## a-In–Ga–Zn–O with cation ratio In:Ga:Zn = 3:2:1, O atom (bonded to 2 In and 1 Ga; 2.71 Å from the defect) at an O vacancy (charge +2; the missing O was bonded to 4 In; nearest metals In at 2.4 Å, In at 2.4 Å, In at 2.6 Å, In at 2.7 Å and Ga at 3.3 Å)
r2SCAN meta-GGA results
remark: not checked against measurements; a learned potential made the glass; includes a lasting rearrangement of the glass; without the cell's charged background, about 0.2 eV higher per unit of positive charge; with the core hole its sign may differ
initial-state O 1s core-level binding energy shift relative to the O average in the defect-free film: 0.53 eV
O 1s BE shift (initial state only, same atom, defective minus pristine): 0.17 eV

## gaseous Hf(CH3O)3(OH)
ωB97X-D3(BJ) results
magnitude of the dipole moment: 0.03 D

## added Ti atom in a-SiN:H (H content 20 at.%), charge q = +4, EF − E_VBM = Eg/2, mean of the per-cell minimum-energy sites
PBEsol on r2SCAN geometries results
remark: not checked against measurements; the glass is a bond-switching model
dissolution energy relative to bulk Ti: 4.64 eV
solution energy relative to an isolated Ti atom: -1.18 eV

## a-In–Ga–Zn–O with cation ratio In:Ga:Zn = 2:1:2, O atom (bonded to 2 In and 2 Zn; 2.57 Å from the defect) at interstitial H (charge +1; as a hydroxyl; nearest metals Zn at 2.4 Å, In at 2.7 Å, In at 2.7 Å, In at 2.8 Å and Zn at 2.9 Å)
HSE06 on r2SCAN geometries results
remark: such values missed their lab check; a learned potential made the glass
C_Q(¹⁷O): -2.70 MHz

## non-crystalline Ga-Zn oxide of metal composition Ga:Zn = 2:1, O atom (bonded to 2 Ga and 1 Zn; 2.56 Å from the defect) at an O vacancy (charge 0; the missing O was bonded to 3 Ga; nearest metals Ga at 1.4 Å, Ga at 1.9 Å, Ga at 2.7 Å, Zn at 3.2 Å and Ga at 3.5 Å)
HSE06 on r2SCAN geometries results
remark: such values missed their lab check; a learned potential made the glass; the sign means little, as η is near 1
C_Q(¹⁷O): 4.72 MHz

## SiMe3(NMe2) adsorbed on Ge(111), with one H on each top Ge atom, molecular adsorption, coverage 0.80 nm⁻²
r2SCAN+rVV10 results
shortest non-bonded adsorbate N to surface H distance: 2.29 Å

## TiSi₂O₆ glass, one NO molecule, at one cell's bottleneck, in a ring of 2 Ti, 4 Si and 6 O atoms, centred 1.88 Å from the nearest atom of the undisturbed glass, closest contact N to O 2.46 Å
rev-vdW-DF2 on r2SCAN+rVV10 geometries results
remark: not checked against measurements; a learned potential made the glass; the search can miss sites where the gas takes an electron or reacts
activation energy of permeability (peak of the lowest-barrier path across the glass, gas-phase reference): 0.84 eV

## interstitial O near the interfaces of the ZrO₂/SiO₂ stack on Si(001), in amorphous SiO₂, 0.9 Å from interface 1 (SiO₂ on the top Si(001) surface), bonded to 2 Si for q = +1 and 2 Si for q = -2
HSE06 hybrid DFT results
remark: one site in one model; a metastable level; its rebonding leaves an atom further out short of a bond; the defect moves or rebonds away from this site; not converged with the cell's size; this method missed its lab check
ε_vert(0→-1) − EV(Si): 0.93 eV
relaxation energy after the vertical transition from charge 0 to -1: 0.18 eV
ε_vert(-1→0) − EV(Si): 0.58 eV
relaxation energy after the vertical transition from charge -1 to 0: 0.17 eV
offset ΔQ of the potential energy minima in the configuration coordinate diagram, 0/-1: 1.8 amu^½ Å

## nitrogen on oxygen's site with extra hydrogen near the interface of amorphous SiO₂ on amorphous InGaZnO₄, model 2, 6.4 angstroms inside the InGaZnO₄ (amorphous) from interface 1
r2SCAN meta-GGA results
remark: one site in one model; includes a wider rearrangement of the stack; an unsure charge correction; its depth differs with its charge; not checked against measurements
dissociation energy for release of a free H atom, defect charge q = +5 in both initial and final states: 4.38 eV
H binding energy with EF at the valence band edge of a-InGaZnO₄ (free-atom reference, positive = bound): 4.38 eV

## hydroxylated (0001) surface of α-Al₂O₃ with a bridging OH density of 15.3 nm⁻², C atom (bonded to H, O and 2 C; one of 3 alike) of intact adsorbed Al(OiPr)3, at a coverage of 0.73/nm²
PBEsol ΔSCF on r2SCAN+rVV10 geometries results
remark: its lab check passed, but had no case like this
C 1s binding energy (referenced to the vacuum level of the adsorbate-free surface, calibrated to one measured line): 290.89 eV

## HF attack, with H₃O⁺, on the Si-Si bond of SiF₂-Si in water, at an edge site of a ten-atom Si cluster capped with H that models a Si(100) surface, 1 M pre-complexed etchant, +3 explicit H2O, associative route
ωB97M-V/SMD//B3LYP-D4 results
remark: this method missed its lab check; the change with temperature is unreliable; B3LYP-D4 and ωB97M-V disagree, so the saddle may be misplaced
ΔG‡(80 °C, largest rise from reactants or any earlier minimum): 103.9 kJ/mol
lg(k/s⁻¹) per bond from Eyring theory at 80 °C and c(preassociated etchant) = 1 mol/L: -2.5

## monoclinic Ga₂O₃, zirconium–oxygen complex (Zr(Ga)–Oᵢ), ground-state configuration in each charge state
HSE06 hybrid DFT results
remark: not checked against measurements
relaxation volume (charge state +1, electron reservoir at the VBM): 15.2 Å3
Ω_rel for q = +1 with EF at the conduction-band minimum: 22.6 Å3
formation energy shift per percent of tensile biaxial (001) strain, q = +1, at EF = EV: -219 meV/%
strain sensitivity of the charged-state formation energy at the VBM, q = +1, uniaxial tensile stress along [100], signed per unit tensile strain: -27 meV/%

## bixbyite Y₂O₃, fluorine–germanium complex (FO–GeY), ground-state configuration in each charge state
DD-r2SCAN results
remark: the supercell may bias an open shell's anisotropy; not checked against measurements
lowest principal value of the elastic dipole tensor for q = -1, EF = E_VBM (positive = expansive): 2.5 eV
elastic dipole tensor, middle principal component, q = -1, EF at VBM, positive if the defect expands the lattice: 8.3 eV
maximum eigenvalue of the elastic dipole tensor Pij for q = -1 and EF = E_VBM (positive = expansive): 10.1 eV

## Si(001)/SiO₂/Hf₀.₅Zr₀.₅O₂ stack, interstitial H (charge -1; 2.2 Å into the amorphous SiO2 from the SiO2/Hf0.5Zr0.5O2 interface nearest the channel's lower face; nearest its centre are H at 0.0 Å, Si at 1.4 Å and O at 2.4 Å) in a stack
PBEsol on HSE06 geometries results
remark: atoms' shifts narrowly missed their lab check; one small model of the interface
initial-state O 1s core-electron binding energy shift (ΔCEBE) induced by the defect on one atom lying 2.7 Å from its centre, the higher in value of 2 classes at that radius: -0.36 eV
initial-state O 1s binding energy shift due to the defect, for a single atom 2.9 Å from the defect centre: -0.15 eV
initial-state Si 2p binding energy shift due to the defect, for a single atom 3.1 Å from the defect centre: -0.22 eV
initial-state Hf 4f binding energy shift due to the defect, for a single atom 3.1 Å from the defect centre: -0.96 eV
initial-state O 1s binding energy shift due to the defect, for a single atom 3.2 Å from the defect centre: -0.56 eV
initial-state Si 2p binding energy shift due to the defect, for a single atom 3.2 Å from the defect centre: -0.45 eV

## cubic SrTiO3 (Pm-3m) with Ta on 6.25% of the Ti sites (1.0×10²¹ cm⁻³), periodic array of neutral dopants, at the undoped r2SCAN lattice, no spin-orbit coupling
TASK on r2SCAN geometries results
remark: not checked against measurements; forms that distort the whole host were lower
εF − εc: 0.142 eV

## a-In–Ga–Zn–O with cation ratio In:Ga:Zn = 1:4:1, O atom (bonded to 1 In and 2 Ga at 1.85 to 2.13 Å), defect-free, melt-quenched sample 4
LAK on r2SCAN geometries results
remark: such values missed their lab check; a learned potential made the glass
C_Q(¹⁷O): 5.05 MHz

## C (Fd-3m), magnesium–oxygen complex (MgC–OC), charge +2, spin 1, about C3v symmetry, nucleus: C with 4 C at 1.53 to 1.55 Å, 2.33 Å from the atom with the most spin, mean of 6 alike
PBEsol on HSE06 geometries results
A_iso(¹³C): 9.07 MHz
dipolar part of the ¹³C hyperfine interaction, (A∥ − A_iso)/2: 2.43 MHz
Voronoi atomic spin population ρ: 0.036 electrons

## 4H-SiC (P63mc), Mg on Si's site next to Ti on Si's site, 4H polytype, charge -1, C1 symmetry, local vibrational mode: the 4th highest of 4, mostly of atoms other than the defect's Mg, in a phonon gap
r2SCAN meta-GGA results
remark: its lab check passed, but had no case like this
harm. freq.: 650 1/cm
harmonic mode frequency ω (defect Mg as ²⁶Mg instead of ²⁴Mg): 650 1/cm

## β-Si₃N₄(0001) surface terminated with 6.0 NH₂ and 6.0 NH per nm², band of the scissor of BH2 bonded to B and N (2 modes per cell) at the reacting site after the step N-H* + B2H6 → N-B2H5* + H2, 1.5 nm² surface cell
r2SCAN+rVV10 results
remark: not checked against measurements; the product may have lower forms
IR intensity per cell with the field normal to the surface: 7.7 km/mol

## RhSi (Pnma), interstitial phosphorus (Pᵢ), energetically most favorable site, P from gaseous P2 dislodges Si and takes its place, 6 Rh and 2 Si around P, host Si moved off regular sites
r2SCAN meta-GGA results
remark: not checked against measurements; the lowest interstitial has a host atom off its site, which may take a high barrier to reach; in the undisturbed crystal it would dissolve less, bind to vacancies more strongly and perhaps move faster
dissolution energy neglecting zero-point vibrations: 1.55 eV
heat of solution with zero-point correction: 1.58 eV

## rock-salt PbSe (Fm-3m), Nb on Pb's site
HSE06 hybrid DFT results
remark: spin-orbit coupling matters here, and is left out; less sure for a partly filled d or f shell; a charge may not be stable; this method missed its lab check
ε(3+/2+) − Ev: 0.34 eV
Ec − ε(3+/2+): 0.38 eV
ε(2+/1+) − Ev: 0.52 eV
Ec − ε(2+/1+): 0.20 eV

## atomic O adsorbed as a layer on the Al-terminated (100) face of RuAl, O areal density 5.6 atoms nm⁻²
BEEF-vdW on rescaled rev-vdW-DF2 geometries results
remark: the same calculation in rev-vdW-DF2 missed its lab check on pure metals
E_ads per O atom vs. gas-phase H₂O − H₂, negative when exothermic: -1.11 eV

## gas-phase reaction CHCCHCCO → CHCCHC + CO
a collision-limit estimate on PBE0-D3(BJ) with Lindemann falloff results
remark: not checked against measurements; a species has a lower, rearranged form; the products need a change of spin
log10(k_max / s⁻¹) at 300 °C in 100 Pa N₂, with k_max an upper bound on the rate constant: -19.4

## F on O's site in amorphous In-Ga-Zn oxide (In:Ga:Zn = 1:2:1), at an O site originally bonded to Ga at 1.85 Å, Zn at 1.94 Å, In at 2.27 Å
r2SCAN meta-GGA results
remark: a learned potential made the glass; not checked against measurements; one site in one model
Fermi level, counted upwards from the conduction band minimum, at which the ion takes two electrons and parts into a neutral O vacancy and a distant ion (charge +1): 0.61 eV